Q: What does HSE06 give for a (001) slab of Sc2CrC2 (space group C2/m) (16.5 Å thin film)?
A: The computed E_g is 0.00 eV.

Q: What does HSE06 give for Ag4Hg2SiGeS6Te2 (space group Pm)?
A: The calculated density is 5.747 g/cc, the mean nearest-neighbour distance is 2.374 Å, the a-axis lattice constant is 7.197 Å, the lattice constant b is 8.054 Å, the unit-cell edge length c is 7.351 Å and the lattice angle β of the conventional cell is 110.5 °.

Task: estimate the r2SCAN+SOC result for a neutral missing gold atom (v_Au) in Ta3Au2 (space group I4/mmm) (25-atom host supercell).
Answer: electronic density of states near the Fermi level (within about 0.4 eV) 0.590 states/eV per atom

Task: estimate the vdW-DF-C09 result for a (10-11) slab of Ti2V4W3 (space group P-3m1) (10.2 Å thin film) (remark: doubtful: it includes the strain energy of another functional's geometry).
Answer: E_surf 3.27 J m⁻²

Task: estimate the PBEsol result for a (001) slab of Pt8Ge (space group I4/mmm) (5.9 Å thin film).
Answer: electronic density of states near the Fermi level (within about 0.2 eV) 1.257 states/eV per atom

Task: estimate the r2SCAN+D3(BJ) result for selenium replacing tellurium (Se_Te) (6-fold site) in a sheet of ordered As2S1.5Te1.5 (sublattice concentration 1/6) (remark: doubtful: it includes the strain energy of another functional's geometry).
Answer: substitution energy -0.40 eV

Q: What does PET-OMAD-S (machine-learned potential) give for a neutral Zr-on-Cu antisite in HfZrCu2Sn4 (space group P4mm) (32-atom cell, from the pure elements)?
A: The ΔE_f is 0.74 eV.

Task: estimate the PBEsol result for a (11-20) slab of MnPbTeO6 (space group P312) (10.2 Å thin film) (remark: not the ground state).
Answer: E_surf 1.05 J m⁻²

Q: What does HSE06 give for germanium replacing boron (Ge_B) in SrGa2B2O7 (space group R32) (sublattice concentration 1/8)?
A: The computed largest spacing between adjacent energy levels near the Fermi level is 2.439 eV, the computed energy gap between occupied and unoccupied states is 2.439 eV, the total spin magnetic moment of the cell is 1 μ_B and the largest on-site spin moment is 0.139 μ_B.

Task: estimate the r2SCAN+SOC result for ordered Mg0.4Cd0.6S0.4Se0.6 (space group Cm).
Answer: direction-averaged hole mass m_h (harmonic mean) 0.447 m_e

Task: estimate the r2SCAN-L result for Sr2MgIr4Sb3 (space group P-4m2).
Answer: electronic density of states near the Fermi level (within about 0.4 eV) 0.523 states/eV per atom

Q: What does MACE-MPA-0 (machine-learned potential) give for a (100) slab of Hf4Se (space group I-42d) (12.4 Å thin film)?
A: The E_surf is 1.24 J m⁻².

Q: What does PBEsol give for TaIrCu4 (space group F-43m)?
A: The electronic density of states near the Fermi level (within about 0.4 eV) is 0.371 states/eV per atom.

Task: estimate the rMS-RPBEl result for OsO2Cl2 (space group I4/mmm).
Answer: magnetization M 0.13 Bohr magnetons per atom

Q: What does PBEsol give for a (0001) slab of Ba3RhC3N3 (space group P6_3/m) (5.7 Å thin film)?
A: The computed min. direct gap is 0.598 eV.

Q: What does r²SCAN give for CaNb2Ru3 (space group P4/mmm)?
A: The electronic density of states near the Fermi level (within about 0.4 eV) is 0.600 states/eV per atom, the shear modulus (VRH average) is 75.17 GPa, the Hill Young's modulus E_H is 191.3 GPa, the second-order elastic constant C11 is 302.2 GPa, the second-order elastic constant C12 is 87.65 GPa and the second-order elastic constant C13 is 73.01 GPa.